First-principles data

* ZrGe on GaSb(001): r2SCAN meta-GGA interface energy E$_{int}$ 0.70 J/m²
* LiI (100) [Fm-3m] on ZrSe$_3$ (001) [P2$_1$/m]: r2SCAN+rVV10 with HSE06 band edges VBM of LiI relative to ZrSe$_3$ -0.48 eV, CBM of LiI relative to ZrSe$_3$ 3.53 eV
* TiN/InAs (100) Schottky junction: r2SCAN meta-GGA interface energy E$_{int}$ 1.71 J/m²
* CaBi$_2$/diamond (111) Schottky junction: r2SCAN meta-GGA interface energy E$_{int}$ 3.88 J/m²